When the recoil ejection of Cl from the surface of Cl-modified Al(111) (1.2 Cl nm⁻² added to the bare surface) (kick along the outward normal to the Cl atom, which has 1 Cl-Al bond to the surface and is outermost, 0.83 nm² cell at 0 K, one trajectory after a recoil of 4.799 eV) is calculated with r2SCAN molecular dynamics (remark: the fragment may still share charge with the slab where its flight was stopped), the magnetic moment within the Cl's atomic spheres (at 104.15 fs) is 0.35 μB.

When S interstitial at the perfect 60° dislocation in Si in #227 (Burgers vector 1/2⟨110⟩, line along ⟨110⟩, glide plane (111), core structure: glide set, with a 5/7 ring and its core atoms paired along the line, one defect per 15.4 Å of line) is calculated with DFT (r2SCAN), the distance from S to its nearest atom (at the core, charge 0) is 2.16 Å, the Löwdin charge of S (at the core, charge 0) is -0.28 e, the distance of its best site from the core's centre (charge 0) is 3.1 Å and the excess Voronoi volume of its best site in the clean core (charge 0) is -1.1 %.

We ran ωB97M-V/SMD//B3LYP-D4 on the aqueous cleavage of the Si-O bond of Si(C(CH3)3)(OH)2-OSiH3 (a cluster model of a low-k film or a silane's monolayer) by acid hydrolysis with H3O⁺ (3 further explicit waters, etchant at 1 mol/L, associative path) (remark: this method missed its lab check; probably too high, as the hydronium must stay beside the bond) and found that its Gibbs energy of the reactant complex relative to the separated reactants (25 °C) is 30.1 kJ/mol, its Gibbs energy of the first transition state relative to the separated reactants (Si-O forms and 2 H transfers, 25 °C) is 102.9 kJ/mol, its Gibbs energy of the intermediate relative to the separated reactants (adduct, 25 °C) is 96.7 kJ/mol and its Gibbs energy of the product complex relative to the separated reactants (25 °C) is 49.9 kJ/mol.

We ran LC-ωPBE-D3(BJ)/SMD//B3LYP-D4 on aqueous-phase rupture of the Si–Ge linkage in Si(OH)₃-GeH₃, a cluster mimicking SiGe, by HF₂⁻ in the presence of NH₄⁺ (3 further explicit waters, etchant at 1 mol/L, its parts already together, associative path) (remark: this method missed its lab check) and found that its Gibbs energy of the product complex relative to the separated reactants (25 °C) is -81.8 kJ/mol.

We ran PBEsol at r2SCAN's lattice on a Ge dopant on a Ga site neighboring a N dopant on an O site (GeGa–NO) in beta-Ga₂O₃ (charge 0, at a 4-fold site of Ga and a 4-fold site of O, Cs symmetry, local vibrational mode: the only one, mainly a stretch of Ge-N) (remark: its lab check passed, but had no case like this) and found that its harmonic wavenumber is 841 cm-1.

When the gas-phase dissociation CoCp(PMe3)⁺ → Co(PMe3)⁺ + Cp is calculated with ωB97M-V//ωB97X-D3(BJ) (remark: not checked against measurements), the dissociation energy at 0 K is 3.28 eV.

We ran PBEsol on HSE06 geometries on Al on Ga's site next to Mn on Ga's site in wurtzite GaN in P63mc (charge -1, spin 5/2, about C1 symmetry, nucleus: Al with 4 N at 1.85 to 1.91 Å, part of the defect, 3.18 Å from the atom with the most spin) and found that its quadrupole coupling eQVzz/h of ²⁷Al is -3.70 MHz and its net spin on the atom (in its Voronoi cell) is 0.016 electrons.

We ran binary-encounter-Bethe (BEB) theory on Hartree-Fock orbitals with an ωB97M-V threshold on gaseous NbF5(OMe2) (name: (dimethyl ether)pentafluoroniobium) (remark: not checked against measurements) and found that its peak total electron-impact ionization cross section is 14.1 Å² and its electron energy at the peak of the ionization cross section is 110 eV.

We ran RPBE-D3//r2SCAN+rVV10 on GaMe3 adsorbed on chlorinated α-Al2O3(0001), with 5.1 terminal Cl and 5.1 bridging OH per nm² (coverage 0.73 per nm², intact) (remark: not checked against measurements) and found that its adsorption energy (negative if bound) is -0.33 eV.

When a P self-interstitial (Pᵢ) in GaP (charge 0, Cs symmetry, local vibrational mode: the 2nd highest of 3 found about its light atoms) is calculated with DFT (r2SCAN) (remark: less sure, as it changed much with one k-point; may lie within the host's longitudinal optical band), the harmonic wavenumber is 414 cm-1.

When F on N's site with added H near the interface of SiO2 on the polar faces of GaN (3.2 Å into the GaN from interface 1, the Ga face, (0001), of GaN against SiO2) is calculated with HISS (remark: one site in one model; an unsure charge correction; its depth differs with its charge; not checked against measurements), the binding energy (positive if bound) relative to a free H atom (Fermi level at the VBM of GaN) is 3.61 eV.

We ran transition-state theory on r2SCAN+rVV10 on the etch step (*N)2(*NH)SiF + HCl(g) + NH3(g) → (*N)2SiClF···*NH2 + NH3(g) (HCl adding across the Si-N back bond (to *NH), with NH3 as the proton's relay) on NH₂/NH-terminated β-Si₃N₄(0001) (6.0 NH₂/nm², 6.0 NH/nm²) (1.50 nm² cell) (remark: this method missed its lab check on barriers; a higher saddle may lie on the way; a proton is already shared or passed in the adsorbed state; the saddle covers only a later part of the step) and found that its log10 of the rate constant of crossing the barrier in s⁻¹ (from the adsorbed state, 25 °C) is -35.1, its log10 of the rate constant of crossing the barrier in s⁻¹ (from the adsorbed state, 250 °C) is -14.6 and its log10 of the rate constant of crossing the barrier in s⁻¹ (from the adsorbed state, 600 °C) is -3.7.